Simulation summary

NaReO₄ (F4̄3m, No. 216) was studied in DFT-r2SCAN, where its G-modulus equals 2 GPa and its E-modulus equals 6 GPa. EuMnSi (P6₃/mmc, No. 194) was studied in DFT-r2SCAN, where its G-modulus equals 40 GPa and its E-modulus equals 96 GPa.